Calculated properties

Task: estimate the r2SCAN meta-GGA result for RhTi$_{3}$ (#223).
Answer: calculated density 6.542 g/cc, mean nearest-neighbour distance 2.575 Å, cell length a 5.002 Å and ⟨d$_{NN}$⟩ (Rh site, 12-fold coordination) 2.796 Å

Q: What does r2SCAN meta-GGA give for Au$_{2}$InSn (#160)?
A: The calculated density is 11.29 g/cc, the mean nearest-neighbour distance is 2.833 Å, the cell length a is 4.052 Å, the lattice parameter c is 19.47 Å and the ⟨d$_{NN}$⟩ (In site, 7-fold coordination) is 2.918 Å.

Q: What does r2SCAN meta-GGA give for tungsten triselenide (WSe$_{3}$) (#204) (-3% (001) biaxial strain)?
A: The calculated density is 8.197 g/cc, the mean nearest-neighbour distance is 2.454 Å, the shortest W nearest-neighbour distance is 2.444 Å, the maximum first-shell W–neighbour separation r$_{max}$ is 2.487 Å and the (001) out-of-plane strain is 1.177 %.

Q: What does r2SCAN meta-GGA give for Cl$_{6}$HgNa$_{2}$Pb (#146)?
A: The calculated density is 4.105 g/cc, the mean nearest-neighbour distance is 2.715 Å, the cell length a is 7.023 Å, the lattice parameter c is 18.93 Å and the mean bond length at the Na site for 6-fold coordination is 2.813 Å.

Task: estimate the r2SCAN meta-GGA result for NbO$_{10}$P$_{2}$Sb (#99).
Answer: calculated density 4.441 g/cc, mean nearest-neighbour distance 1.626 Å, cell length a 6.441 Å, lattice parameter c 3.935 Å, mean bond length at the Nb site for 5-fold coordination 1.939 Å and mean bond length at the Sb site for 5-fold coordination 1.976 Å

Q: What does r2SCAN meta-GGA give for Ni4Sn5Ge3 (P-43m) (+0.8% uniaxial strain along [001])?
A: The calculated density is 7.874 g/cc, the mean nearest-neighbour distance is 2.602 Å, the shortest Sn nearest-neighbour distance is 2.571 Å, the maximum first-shell Sn–neighbour separation r$_{max}$ is 2.662 Å and the average lateral strain is -0.224 %.

Q: What does r2SCAN meta-GGA give for CaCr$_{4}$MnSe$_{8}$ (#216)?
A: The calculated density is 4.823 g/cc, the mean nearest-neighbour distance is 2.555 Å, the cell length a is 10.88 Å and the ⟨d$_{NN}$⟩ (Ca site, 4-fold coordination) is 2.694 Å.

Q: What does r2SCAN meta-GGA give for CaFe$_{4}$Ge$_{4}$Sr (#65)?
A: The calculated density is 5.822 g/cc, the mean nearest-neighbour distance is 2.587 Å, the cell length a is 5.691 Å, the unit-cell edge length b is 10.99 Å, the lattice parameter c is 5.850 Å and the ⟨d$_{NN}$⟩ (Fe site, 4-fold coordination) is 2.450 Å.

Q: What does DFT (PBEsol) give for CsFHORb (#8)?
A: The calculated density is 3.744 g/cc, the mean nearest-neighbour distance is 2.050 Å, the cell length a is 6.553 Å, the unit-cell edge length b is 5.893 Å, the lattice parameter c is 5.844 Å and the ∠(a, c) of the conventional cell is 90.38 °.

Task: estimate the r2SCAN meta-GGA result for Au$_{2}$GaMn (#225) (+2.4% uniaxial strain parallel to [110]).
Answer: calculated density 13.11 g/cc, mean nearest-neighbour distance 2.774 Å, shortest Au nearest-neighbour distance 2.774 Å, maximum first-shell Au–neighbour separation r$_{max}$ 2.778 Å and average lateral strain -1.116 %

Q: What does r2SCAN meta-GGA give for TaV$_{5}$W$_{2}$ (#139)?
A: The calculated density is 11.52 g/cc, the mean nearest-neighbour distance is 2.659 Å, the cell length a is 6.146 Å, the lattice parameter c is 6.132 Å and the ⟨d$_{NN}$⟩ (Ta site, 8-fold coordination) is 2.659 Å.

Q: What does r2SCAN meta-GGA give for Ag$_{3}$BaSi (#160)?
A: The calculated density is 6.806 g/cc, the mean nearest-neighbour distance is 2.692 Å, the cell length a is 6.899 Å, the lattice parameter c is 8.685 Å and the ⟨d$_{NN}$⟩ (Ag site, 4-fold coordination) is 2.696 Å.

Q: What does r2SCAN meta-GGA give for AgPtSbZn (#216)?
A: The calculated density is 11.36 g/cc, the mean nearest-neighbour distance is 2.854 Å, the cell length a is 6.592 Å and the ⟨d$_{NN}$⟩ (Zn site, 8-fold coordination) is 2.854 Å.

Task: estimate the r2SCAN meta-GGA result for ScPd2CuGa2 (P-3m1).
Answer: calculated density 8.215 g/cc, mean nearest-neighbour distance 2.613 Å, cell length a 4.328 Å, lattice parameter c 5.743 Å and ⟨d$_{NN}$⟩ (Cu site, 14-fold coordination) 2.823 Å

Task: estimate the r2SCAN meta-GGA result for BC$_{3}$Ti$_{4}$ (#8).
Answer: calculated density 5.052 g/cc, mean nearest-neighbour distance 1.998 Å, cell length a 6.199 Å, unit-cell edge length b 6.146 Å, lattice parameter c 4.388 Å and ∠(a, c) of the conventional cell 110.4 °

Q: What does HSE06 hybrid DFT give for Rb2SBr6 (Fm-3m)?
A: The calculated density is 3.792 g/cc, the mean nearest-neighbour distance is 2.763 Å, the cell length a is 10.61 Å and the ⟨d$_{NN}$⟩ (S site, 6-fold coordination) is 2.479 Å.